DFT results

At the MACE-MPA-0 (machine-learned potential) level, MnZrSr2O6 [No. 225] (remark: not the ground state) shows a longitudinal speed of sound in a polycrystal of 6.901 km/s, a transverse speed of sound in a polycrystal of 3.876 km/s and an elastic Debye temperature of 547.7 K.
At the vdW-DF-C09 level, WS3 [No. 221] shows a longitudinal speed of sound in a polycrystal of 5.956 km/s, a transverse speed of sound in a polycrystal of 3.083 km/s and an elastic Debye temperature of 350.4 K.
According to DFT (PBEsol), Bi3SnIn4Au4 [No. 6] has a longitudinal speed of sound in a polycrystal of 2.673 km/s, a transverse speed of sound in a polycrystal of 1.108 km/s and an elastic Debye temperature of 127.1 K.
At the PET-OMAD-S (machine-learned potential) level, IrScLiSb [No. 216] shows a longitudinal speed of sound in a polycrystal of 4.604 km/s, a transverse speed of sound in a polycrystal of 2.464 km/s and an elastic Debye temperature of 323.7 K.
At the hybrid DFT (HSE06) level, Ba2MgAgAl4 [C2/m] shows a longitudinal speed of sound in a polycrystal of 4.295 km/s, a transverse speed of sound in a polycrystal of 2.481 km/s and an elastic Debye temperature of 268.1 K.
According to GFN1-xTB (tight binding), Ga2AlIn3P6 [No. 8] has a longitudinal speed of sound in a polycrystal of 5.327 km/s, a transverse speed of sound in a polycrystal of 2.817 km/s and an elastic Debye temperature of 325.5 K.
At the DFT (PBEsol) level, FeRhNi2 [I4/mmm] shows a longitudinal speed of sound in a polycrystal of 6.069 km/s, a transverse speed of sound in a polycrystal of 3.221 km/s and an elastic Debye temperature of 473.7 K.
At the SevenNet-0 (machine-learned potential) level, Al8As3PSb4 [No. 5] shows a longitudinal speed of sound in a polycrystal of 4.945 km/s, a transverse speed of sound in a polycrystal of 2.498 km/s and an elastic Debye temperature of 281.4 K.
At the DFT (r2SCAN) level, cubic NbKO3 shows a longitudinal speed of sound in a polycrystal of 8.800 km/s, a transverse speed of sound in a polycrystal of 5.176 km/s and an elastic Debye temperature of 730.8 K.
At the DFT (PBEsol) level, BiSc2Y2Te3 [No. 65] shows a longitudinal speed of sound in a polycrystal of 4.011 km/s, a transverse speed of sound in a polycrystal of 2.130 km/s and an elastic Debye temperature of 236.3 K.
At the DFT (PBEsol) level, Pt6Zn2Pb3Sb [Pm] shows a longitudinal speed of sound in a polycrystal of 3.390 km/s, a transverse speed of sound in a polycrystal of 1.563 km/s and an elastic Debye temperature of 194.8 K.
According to MACE-MPA-0 (machine-learned potential), Ir2HfSc [No. 71] (remark: doubtful: it relaxed to a cell whose proportions differ from the given one's by over 8%) has a longitudinal speed of sound in a polycrystal of 3.806 km/s, a transverse speed of sound in a polycrystal of 1.437 km/s and an elastic Debye temperature of 187.7 K.
According to PET-MAD-S 1.6+D3(BJ) (machine-learned potential), In6GaAsP2Sb4 [Cm] has a longitudinal speed of sound in a polycrystal of 3.911 km/s, a transverse speed of sound in a polycrystal of 2.120 km/s and an elastic Debye temperature of 227.6 K.
At the DFT (PBEsol) level, IrRuMo4WTa [No. 25] shows a longitudinal speed of sound in a polycrystal of 5.686 km/s, a transverse speed of sound in a polycrystal of 2.925 km/s and an elastic Debye temperature of 392.5 K.
At the DFT (PBEsol) level, NbTaY2N4O2 [No. 5] shows a longitudinal speed of sound in a polycrystal of 6.733 km/s, a transverse speed of sound in a polycrystal of 3.513 km/s and an elastic Debye temperature of 507.8 K.
At the DFT (r2SCAN) level, Co3Ir6ScZr2 [No. 12] shows a longitudinal speed of sound in a polycrystal of 4.923 km/s, a transverse speed of sound in a polycrystal of 2.595 km/s and an elastic Debye temperature of 350.6 K.